Calculated properties

## In2MgLa in Cmcm
r2SCAN meta-GGA results
electrons per atom (filled shells, In 5p): 2.4
band centre from the Fermi level (filled shells, In 5p): -2.21 eV

## PdRh4La2As3 in P-4m2
r2SCAN meta-GGA results
electrons per atom (filled shells, La 5d): 2.1
band centre from the Fermi level (filled shells, La 5d): -2.80 eV
electrons per atom (filled shells, La 4f): 0.2
band centre from the Fermi level (filled shells, La 4f): -1.87 eV
electrons per atom (filled shells, Rh 4d): 8.3
band centre from the Fermi level (filled shells, Rh 4d): -2.74 eV

## ordered Mo2In0.5Ga0.5C in P-6m2
r2SCAN meta-GGA results
electrons per atom (filled shells, Mo 4d): 5.2
band centre from the Fermi level (filled shells, Mo 4d): -3.41 eV
electrons per atom (filled shells, In 5s): 1.0
band centre from the Fermi level (filled shells, In 5s): -6.39 eV
electrons per atom (filled shells, In 5p): 2.1
band centre from the Fermi level (filled shells, In 5p): -3.87 eV

## Bi3Sr5Ba2O2 in I4/mmm
r2SCAN+rVV10 results
electrons per atom (filled shells, O 2p): 5.4
band centre from the Fermi level (filled shells, O 2p): -4.81 eV

## ordered Hf0.2Ti0.8Ir in P4/mmm
r2SCAN meta-GGA results
electrons per atom (filled shells, Hf 5d): 3.1
band centre from the Fermi level (filled shells, Hf 5d): -3.04 eV
electrons per atom (filled shells, Ti 3d): 2.8
band centre from the Fermi level (filled shells, Ti 3d): -3.02 eV
electrons per atom (filled shells, Ir 5d): 8.0
band centre from the Fermi level (filled shells, Ir 5d): -3.68 eV

## RbMnRu2O8 in P-1
r2SCAN meta-GGA results
electrons per atom (filled shells, Rb 4p): 6.0
band centre from the valence band top (filled shells, Rb 4p): -10.16 eV
electrons per atom (filled shells, Mn 3d): 4.9
band centre from the valence band top (filled shells, Mn 3d): -3.46 eV
electrons per atom (filled shells, Ru 4d): 5.5
band centre from the valence band top (filled shells, Ru 4d): -5.76 eV

## K3NpO4(OH)2·2H2O in P21/c
r2SCAN meta-GGA results
electrons per atom (filled shells, K 3p): 6.0
band centre from the valence band top (filled shells, K 3p): -11.63 eV
electrons per atom (filled shells, Np 6d): 1.8
band centre from the valence band top (filled shells, Np 6d): -2.92 eV
electrons per atom (filled shells, Np 5f): 3.6
band centre from the valence band top (filled shells, Np 5f): -1.63 eV

## C20H14F4I2N2O4 in P-1
r2SCAN+rVV10 results
electrons per atom (filled shells, N 2p): 3.6
band centre from the valence band top (filled shells, N 2p): -3.95 eV
electrons per atom (filled shells, I 5p): 4.8
band centre from the valence band top (filled shells, I 5p): -1.57 eV
electrons per atom (filled shells, F 2p): 5.2
band centre from the valence band top (filled shells, F 2p): -6.37 eV

## Mg2B25 in P-4n2
r2SCAN meta-GGA results
electrons per atom (filled shells, B 2p): 2.4
band centre from the Fermi level (filled shells, B 2p): -5.03 eV

## CuCrTiS4 in Imma
r2SCAN meta-GGA results
electrons per atom (filled shells, Cu 3d): 9.6
band centre from the Fermi level (filled shells, Cu 3d): -2.29 eV
electrons per atom (filled shells, Cr 3d): 4.7
band centre from the Fermi level (filled shells, Cr 3d): -2.64 eV
electrons per atom (filled shells, Ti 3d): 2.6
band centre from the Fermi level (filled shells, Ti 3d): -3.49 eV

## MgTmNaCl6 in P-31c
r2SCAN+rVV10 results
electrons per atom (filled shells, Tm 5d): 1.7
electrons per atom (filled shells, Cl 3p): 5.6
band centre from the valence band top (filled shells, Cl 3p): -1.30 eV

## BiNi5Y12 in Immm
r2SCAN meta-GGA results
electrons per atom (filled shells, Bi 6p): 3.9
band centre from the Fermi level (filled shells, Bi 6p): -3.03 eV

## ZnMg30CuO32 in P4/mmm
r2SCAN+U results
electrons per atom (filled shells, Cu 3d): 9.2
band centre from the valence band top (filled shells, Cu 3d): -3.61 eV
electrons per atom (filled shells, Zn 3d): 9.9
band centre from the valence band top (filled shells, Zn 3d): -5.08 eV
electrons per atom (filled shells, O 2p): 5.5
band centre from the valence band top (filled shells, O 2p): -2.66 eV

## AgFr2Br4 in I4/mmm
r2SCAN+rVV10 results
electrons per atom (filled shells, Ag 4d): 9.6
band centre from the Fermi level (filled shells, Ag 4d): -3.56 eV
electrons per atom (filled shells, Br 4p): 5.6
band centre from the Fermi level (filled shells, Br 4p): -1.74 eV

## PaSe4Br6 in P-1
r2SCAN+rVV10 results
electrons per atom (filled shells, Pa 6d): 2.6
electrons per atom (filled shells, Pa 5f): 1.6
band centre from the valence band top (filled shells, Pa 5f): -2.73 eV
electrons per atom (filled shells, Se 4p): 3.9
electrons per atom (filled shells, Br 4p): 5.2
band centre from the valence band top (filled shells, Br 4p): -3.09 eV

## Ga2Cu4LaCa2 in C2/m
r2SCAN meta-GGA results
electrons per atom (filled shells, La 5d): 2.2
band centre from the Fermi level (filled shells, La 5d): -2.08 eV
electrons per atom (filled shells, La 4f): 0.2
band centre from the Fermi level (filled shells, La 4f): -1.82 eV
electrons per atom (filled shells, Cu 3d): 9.7
band centre from the Fermi level (filled shells, Cu 3d): -3.25 eV